Simulation summary

1. Cs₂UIBr₅ (I4mm, #107): r2SCAN+U mean Bader charge on cesium atoms 0.88 e, mean Bader charge on uranium atoms 2.20 e, mean Bader charge on iodine atoms -0.62 e, mean Bader charge on bromine atoms -0.67 e
2. Y₈ZnTe₄Se₃ (R3̄m, #166): r2SCAN+rVV10 mean Bader charge on yttrium atoms 1.66 e, mean Bader charge on zinc atoms -2.31 e, mean Bader charge on tellurium atoms -1.47 e, mean Bader charge on selenium atoms -1.68 e